Calculations on adsorbed GaF3 on bare Cu(111) (molecular adsorption, coverage 1.14 nm⁻²) with r2SCAN+rVV10 yield a shortest bond from adsorbate Ga to surface Cu of 2.35 Å, a shortest bond from adsorbate F to surface Cu of 2.06 Å and a largest change in Ga-F bond length on adsorption of 0.152 Å.